Simulation summary

| Formula | Space group | Theory | Bulk modulus K [GPa] |
|---|---|---|---|
| TiTaNbC3 | Imm2 | DFT-LDA | 326 |
| Sr7LaMn8Se8O48 | P1 | r²SCAN+U | 121 |
| K3InS3 | C2/m | r²SCAN | 22 |
| Sc3Rh2Au2 | I4/mmm | r²SCAN | 141 |